Calculated properties

Formula; Symmetry; System; Functional; Mean distance from S to 3 Ge neighbours (for the defect's S, 64-site cell, one k-point) [Å]
diamond-cubic Ge; Fd-3m; S on Ge's site next to a vacancy of Ge, at the measured lattice, charge -2, C3v symmetry; RPBE; 2.433